HfZr4TiN6 (Pm), C substituting for N (next to 2 Ti and 4 Zr), 1 in 12 by HSE06 => substitution energy E_sub 1.26 eV
SnZn₃Ca₄ (R3̄m, #166), Ga_Zn center (8-fold site), site fraction 1/12 by BLYP (remark: doubtful: it includes the strain energy of another functional's geometry) => substitution energy E_sub -0.64 eV
TeAsI (C2/m, #12), P_As center, site fraction 1/12 by LDA (remark: doubtful: it includes the strain energy of another functional's geometry) => substitution energy E_sub 0.44 eV
Pd7SnGe2 (Fmmm), Ag substituting for Pd (11-fold site), 1 in 21 by PBEsol => substitution energy E_sub 0.97 eV
NiRuHfSc (F4̄3m, #216), Au_Ru center, site fraction 1/8 by optPBE-vdW (remark: doubtful: it includes the strain energy of another functional's geometry) => substitution energy E_sub 0.51 eV
GaIn₃As₂Sb₂ (Pmm2, #25), Al_In center (site 2 of 2), site fraction 1/12 by r2SCAN+SOC (remark: doubtful: it includes the strain energy of another functional's geometry) => substitution energy E_sub -0.21 eV
AlInSc₄N₆ (Pmm2, #25), Sn_In center, site fraction 1/4 by r2SCAN => substitution energy E_sub 0.49 eV
Hf5TiC3N3 (P3m1), B substituting for N (site 2 of 3), 1 in 9 by r2SCAN => substitution energy E_sub 2.12 eV
GaInBa₂O₅ (Ima2, #46), Zn_Ga center, site fraction 1/4 by PBEsol => substitution energy E_sub 2.82 eV
Al₂VTi (P4/mmm, #123), Hf_Ti center, site fraction 1/9 by PBEsol => substitution energy E_sub 0.32 eV
HfNbZn2 (P4/mmm), Sc substituting for Hf, 1 in 8 by HSE06 => substitution energy E_sub -0.05 eV
AgZnGaS3 (Cm), Se substituting for S (next to 1 Ag, 1 Ga and 2 Zn), 1 in 18 by PET-OMat-S (machine-learned potential) => substitution energy E_sub 0.23 eV
chalcopyrite CdSiAs2 (I-42d), W substituting for Cd, 1 in 8 by r2SCAN => substitution energy E_sub 3.50 eV
CaSi3 (I4/mmm), Al substituting for Si (site 2 of 2), 1 in 48 by GAM (remark: doubtful: it includes the strain energy of another functional's geometry) => substitution energy E_sub 0.50 eV
PdNiGe (P4/nmm), As substituting for Ge, 1 in 8 by SevenNet-l3i5 (machine-learned potential) => substitution energy E_sub 0.19 eV
Pd5Cu2Sb (Fmmm), Bi substituting for Sb, 1 in 4 by LDA (remark: doubtful: it includes the strain energy of another functional's geometry) => substitution energy E_sub 0.94 eV
In₂Se (P6₃/mmc, #194), Cd_In center, site fraction 1/16 by MACE-MPA-0 (machine-learned potential) => substitution energy E_sub 0.00 eV
Zr₃GeN (Cmcm, #63), Hf_Zr center (14-fold site), site fraction 1/18 by r2SCAN+SOC => substitution energy E_sub 0.13 eV
β-Mn-type Al₂Mo₃C, Cu_Mo center, site fraction 1/12 by r2SCAN+D3(BJ)-ATM => substitution energy E_sub 0.91 eV
AgGa2Se4 (I-4), Ge substituting for Ga (site 1 of 2), 1 in 10 by vdW-DF3-opt2 (remark: doubtful: it includes the strain energy of another functional's geometry) => substitution energy E_sub 0.16 eV
Ni₅Ba₆O₁₅ (R32, #155), Au_Ni center (site 2 of 3), site fraction 1/5 by r2SCAN (remark: doubtful) => substitution energy E_sub 3.35 eV
Pt₂RuTa (P4/mmm, #123), W_Ta center, site fraction 1/8 by MACE-MPA-0 (machine-learned potential) => substitution energy E_sub 1.83 eV
TcNa₂I₆ (R3̄, #148), Br_I center, site fraction 1/24 by HSE06 (remark: doubtful: it includes the strain energy of another functional's geometry) => substitution energy E_sub -0.87 eV
Ba2CaSnSe4 (P2/m), Ag substituting for Sn, 1 in 4 by r2SCAN => substitution energy E_sub 1.29 eV
IrSc₂Mg (Fm3̄m, #225), Mn_Sc center, site fraction 1/16 by SevenNet-0 (machine-learned potential) => substitution energy E_sub 1.00 eV
Ta2Pt9Al (P4/mmm), Ti substituting for Ta, 1 in 4 by r2SCAN => substitution energy E_sub -1.37 eV
W₃Ta₃C₂N₄ (P3m1, #156), O_N center (site 3 of 4), site fraction 1/16 by PBEsol => substitution energy E_sub 0.24 eV
ZnV2O4 (I41/amd), Ni substituting for V, 1 in 8 by PBEsol (remark: not the ground state) => substitution energy E_sub 2.89 eV
double perovskite Sr2AlTaO6 (Fm-3m), Pd substituting for Ta, 1 in 4 by TM (remark: doubtful: it includes the strain energy of another functional's geometry) => substitution energy E_sub 10.47 eV
In₃Sc₄YN₈ (C2/m, #12), O_N center (next to 2 In, 2 Sc and 2 Y), site fraction 1/16 by MS0 (remark: doubtful: it includes the strain energy of another functional's geometry) => substitution energy E_sub -2.45 eV
Ni₈YMg₃ (R3m, #160), Cd_Mg center (next to 4 Mg and 12 Ni), site fraction 1/12 by HSE06 (remark: doubtful: it includes the strain energy of another functional's geometry) => substitution energy E_sub 0.60 eV
Ga₇AsSb₆ (Imm2, #44), Sn_Sb center (site 3 of 3), site fraction 1/12 by r2SCAN+rVV10+SOC (remark: doubtful: it includes the strain energy of another functional's geometry) => substitution energy E_sub 0.71 eV